First-principles data

Calculations on the N_Cu defect 1.0 Å beneath the Al-terminated (001) surface of θ-CuAl2 (optimized geometry has N off its nominal site) with rev-vdW-DF2 (remark: this method missed its lab check on pure metals; metastable, as a structure with a displaced host atom lies lower) yield a substitution energy (N taken from gaseous NH3 minus 3/2 H2, Cu returned to solid Cu) of 0.23 eV. Calculations on a hydroxyl's O at interstitial H (charge -1; with two electrons trapped on metals) in amorphous InZnO_x (In/Zn = 1/5) with HSE06 ΔSCF on r2SCAN geometries (remark: a learned potential made the glass; without the cell's charged background, about 0.2 eV higher per unit of positive charge; most sites may ionize in a larger cell; some sites include a lasting rearrangement of the glass; most sites are probably less stable than at charge +1) yield a core-level O 1s binding-energy shift (relative to its element's mean in the defect-free film, mean over 8 sites) of 0.99 eV, a core-level O 1s binding-energy shift (relative to its element's mean in the defect-free film, lowest of 8 sites) of 0.09 eV, a core-level O 1s binding-energy shift (relative to its element's mean in the defect-free film, highest of 8 sites) of 1.49 eV, a core-level O 1s binding-energy shift (relative to its element's mean in the defect-free film, mean over the 3 sites where it's bonded to 1 In and 2 Zn) of 1.18 eV and a core-level O 1s binding-energy shift (relative to its element's mean in the defect-free film, mean over the 3 sites where it's bonded to 3 Zn) of 0.99 eV. With LC-ωPBE-D3(BJ)/SMD//B3LYP-D4, we obtain for Si–N bond cleavage by aqueous H2PO4⁻ in the silicon nitride cluster model Si(NH2)2F-NHSiH3 (3 extra explicit H2O, [etchant] = 1 M, associative pathway) (remark: this method missed its lab check; the change with temperature is unreliable; probably overstates the barrier, as another protonated group would leave first; rough, as its top isn't a saddle; ωB97M-V's Si-N barriers are far below those from measured etch rates) a log10 of the Eyring rate per bond in s⁻¹ (80 °C, 1 mol/L of etchant) of 4.9 and a log10 of the Eyring rate per bond in s⁻¹ (160 °C, 1 mol/L of etchant) of 6.7. With optB88-vdW//rev-vdW-DF2, we obtain for CH3CCH2 adsorbed on Si/Ti-terminated C54-TiSi2(131) (axes a < b < c) (remark: the same calculation in rev-vdW-DF2 missed its lab check) a formation energy (against CH4(g) and H2(g)) of 1.92 eV. With RPBE ΔSCF on r2SCAN+rVV10 geometries, we obtain for a surface Rh atom (bonded to 9 Rh, and to N of the adsorbate; 0.1 Å above the adsorbate-free surface's top heavy atom) beside intact adsorbed pyridine on pristine Rh(111) (adsorbate coverage of 1.01 per nm²) (remark: its lab check passed, but had no case like this) a core-level Rh 3d5/2 binding energy (from the Fermi level, calibrated to one measured line) of 306.98 eV and a core-level Rh 3d5/2 binding-energy shift (relative to the substrate's own line) of -0.24 eV. Calculations on a H–H defect pair (H_i–H_i) in orthorhombic HfO2 (Pca2_1, no. 29) (charge +1, spin 1/2, about C1 symmetry, nucleus: O with 4 Hf at 2.12 to 2.21 Å, 2.55 Å from the atom with the most spin) with DFT-HSE06 (remark: this charge is never the stable one; the electron may be partly the host's own) yield an isotropic ¹⁷O hyperfine coupling a of -15.2 MHz, an axial ¹⁷O hyperfine coupling b (A∥ = a + 2b) of -4.14 MHz, a quadrupole coupling eQVzz/h of ¹⁷O of -1.38 MHz, a field-gradient asymmetry η of 0.66, a net spin on the atom (in its Voronoi cell) of 0.039 electrons and a net s spin on the atom (in its PAW sphere) of 0.002 electrons. With DFT-r2SCAN, we obtain for Cu_Ir at the ISF on the (111) plane in cubic Ir (Fm-3m, no. 225) (remark: not checked against measurements) a segregation energy (on the site nearest the fault plane, negative if bound) of -0.300 eV. Calculations on a vacancy of Ga in zinc-blende GaAs (F-43m) (net spin 2 μB at charge -1 and 1 μB at charge -2) with DFT-HSE06 (remark: such energies were too low in their lab check) yield a vertical emission energy if radiative (electron capture at charge -1) of 0.67 eV and a vertical photoionization energy (hole release from charge -1) of 0.68 eV. With r2SCAN+rVV10, we obtain for one Kr atom in phosphosilicate glass with one P to eight Si (modelled as Si32P4O74) (at one cell's bottleneck, centred 2.84 Å from the nearest atom of the undisturbed glass, closest contact Kr to O 3.00 Å, at the transition state) (remark: the glass is a bond-switching model; bonds of the glass change; the gas only turns or shifts at the saddle; counted from a lower form of the glass) a harmonic wavenumber of the guest with the glass held still (highest mode) of 120 cm-1 and a harmonic wavenumber of the guest with the glass held still (2nd highest mode) of 100 cm-1. Calculations on beryllium-doped ZrO2 in the polar Pca2_1 phase, Be on 3.12% of cation sites with compensating V_O on 1.56% of O sites (fully relaxed, one Zr31BeO63 SQS, uniform shift-across (SA) switching path through Pbcm, O passing through the cation planes) with DFT-PBEsol (remark: the same calculation in r2SCAN+rVV10 missed its lab check; real films switch at far lower fields) yield an intrinsic coercive field from the path's steepest slope (forward) of 22.6 MV/cm and an intrinsic coercive field from the path's steepest slope (backward) of 13.1 MV/cm. With PBE0-D3(BJ)//ωB97X-D3(BJ), we obtain for gaseous c-C4H8 (name: cyclobutane) a vertical ionization energy of 10.74 eV and an adiabatic ionization energy of 9.48 eV. With rev-vdW-DF2, we obtain for As on N's site in free-standing monolayer h-BN (remark: the electrons may not be bound; the conduction band edge is a weakly bound state; such values missed their lab check) a transition level below conduction band (0/-1) of -0.41 eV.